First-principles data

* FeCo2B, (010) film, about 10 Å thick, with Pd for the outermost Co: HSE06 hybrid DFT (remark: doubtful) work function 4.22 eV
* WRh, (110) film, about 8 Å thick ({100} on the underlying cubic axes), with Ir for the outermost Rh: WC work function 5.09 eV
* Ba4Ag2N, thin (010)-oriented layer, roughly 12 angstroms thick, using the ordered phase's crystallographic axes: GGA-PBEsol work function 2.13 eV
* tetragonal FePtCu2(100) surface (space group I-4m2, tetragonal), 5.5 Å thick layer: r2SCAN+rVV10 work function 4.81 eV
* tetragonal Hf3Zr2C5(110) surface (space group I4/mmm, tetragonal), 6.9 Å thick layer: GGA-PBEsol work function 3.95 eV
* trigonal SrAu2AgZn2(10-10) surface (space group P-3m1, trigonal), 15.4 Å thick layer: MS-B86bl work function 3.96 eV
* hexagonal K6AsBi(11-20) surface (space group P-6m2, hexagonal), 8.9 Å thick layer: WC (remark: doubtful) work function 1.83 eV
* trigonal Mn6CN2(11-20) surface (space group P-31m, trigonal), 9.4 Å thick layer: GGA-PBEsol work function 3.85 eV
* Rh5CoAl4, thin (110)-oriented layer, ≈8 Å thick, Al → Cu substitution at the outermost Al sites: GGA-PBEsol work function 4.99 eV
* hexagonal Au3Cu2Zn3(10-10) surface (space group P-62m, hexagonal), 12.1 Å thick layer: r2SCAN meta-GGA work function 4.47 eV
* La2PtPd, (11-20) film, about 8 Å thick ({110} on the underlying cubic axes), with Lu for the outermost La: rev-vdW-DF2 work function 3.90 eV
* orthorhombic MgTiAu4(010) surface (space group Cmmm, orthorhombic), 12.9 Å thick layer: WC work function 4.86 eV
* monoclinic Zr2TiSnTe8 (space group P2/m, monoclinic), two-dimensional crystal, 1-layer: HISS (remark: doubtful) work function 5.47 eV
* hexagonal Ir(0001) surface (space group P6_3/mmc, hexagonal), 4.4 Å thick layer: HISS work function 5.62 eV; vs observed: Ir (Fm-3m): work function 5.27 eV (thermionic)
* orthorhombic Ca6Pt5Au(001) surface (space group Immm, orthorhombic), 22.0 Å thick layer: r2SCAN meta-GGA work function 2.90 eV
* monoclinic Mg4CuGa(001) surface (space group C2/c, monoclinic), 9.5 Å thick layer: GGA-PBEsol work function 3.67 eV
* FeCo2Pt, thin (100)-oriented layer, ≈7 Å thick, Fe → Cu substitution at the outermost Fe sites: r2SCAN meta-GGA work function 4.65 eV
* trigonal Ti2TaC2N(10-10) surface (space group P-3m1, trigonal), 5.3 Å thick layer: N12 work function 3.78 eV
* hexagonal SrPdP(11-20) surface (space group P-6m2, hexagonal), 10.2 Å thick layer: MS-PBEl work function 3.32 eV
* tetragonal Y4N3(100) surface (space group I4/mmm, tetragonal), 4.9 Å thick layer: HSE06 hybrid DFT work function 2.33 eV
* tetragonal Cr4Ga(110) surface (space group I4/m, tetragonal), 9.0 Å thick layer: HSE06 hybrid DFT work function 3.88 eV
* SrMg5In2 (space group Immm), (010) surface, 13.0 Å film: r2SCAN+D3(BJ) work function 3.50 eV
* cubic ZrAgZn2(110) surface (space group Fm-3m, cubic), 4.5 Å thick layer: GGA-PBEsol work function 4.18 eV
* rhombohedral TaMo6(11-20) surface (space group R-3, rhombohedral), 11.8 Å thick layer: GGA-PBEsol work function 4.36 eV
* tetragonal TiTaCu(100) surface (space group P4/nmm, tetragonal), 9.5 Å thick layer: r2SCAN+D3(BJ) work function 3.61 eV
* TiTa2NbC4 (space group I-4m2), (100) surface, 4.4 Å film: HSE12s work function 3.26 eV
* YRh2Sn (space group I4/mmm), (100) surface, 6.7 Å film: HSE06 hybrid DFT work function 3.62 eV
* monoclinic Mg2GaAl2(100) surface (space group P2/m, monoclinic), 13.0 Å thick layer: HSE06 hybrid DFT (remark: doubtful) work function 3.67 eV
* RuRhCoAl3 (space group P3m1), (11-20) surface, 6.2 Å film: GGA-PBEsol work function 4.83 eV
* La2CuAl6Si4 (space group R-3m), (10-11) surface, 3.6 Å film: r2SCAN meta-GGA work function 4.17 eV
* orthorhombic BaSrGe2(010) surface (space group Pmc2_1, orthorhombic), 12.5 Å thick layer: r2SCAN meta-GGA work function 2.50 eV
* rhombohedral VSnO2(11-20) surface (space group R-3m, rhombohedral), 6.1 Å thick layer: r2SCAN meta-GGA (remark: doubtful: the cells may be in different spin or electronic states, so their differences needn't come from the stated change) work function 4.21 eV